DFT results

## Hf6Ta4Ga5Ge in C2/m, close pair
r2SCAN+D3(BJ)-ATM+SOC results
remark: doubtful: it includes the strain energy of another functional's geometry
pair interaction energy (negative = attractive): 0.044 eV

## Pt4NiAl2Co3 in No. 38
EAM (force field) results
Voigt–Reuss–Hill shear modulus: 58.19 GPa
modulus of elasticity (Hill average): 158.7 GPa
maximum zone-centre phonon frequency ω_max of the modelled cell: 306.2 1/cm
Hill-averaged Poisson ratio: 0.363
longitudinal acoustic velocity (polycrystalline average): 4.518 km s⁻¹
speed of sound (shear waves, polycrystal): 2.094 km s⁻¹

## Rb7KH2Cl2Br4 in No. 8
PET-OMat-S (machine-learned potential) results
speed of sound (shear waves, polycrystal): 1.465 km s⁻¹
Debye temperature from elastic constants: 144.8 K

## Zr2TiIr2RhIn3 in No. 38
PET-MAD-S 1.6 (machine-learned potential) results
formation energy from the elements: -0.7 eV/atom

## Pd8AgGa2 in C2/m
DFT-LDA results
remark: doubtful: it includes the strain energy of another functional's geometry
formation energy from the elements: -0.3 eV/atom

## PdTe in R3m, neutral Pd interstitial, 30-atom cell
BEEF-vdW results
density of states within about 0.4 eV of the Fermi energy: 0.477 states/eV per atom

## ZrNi2Ge3 in No. 139, (001) surface, 11.9 Å thick layer
SOGGA results
computed E_gap: 0.0 eV

## WMoIrAg, (001)-cut slab, ~10 Å thick, indexed on the ordered crystal's axes, outermost Mo replaced by Nb
TM results
WF: 3.8 eV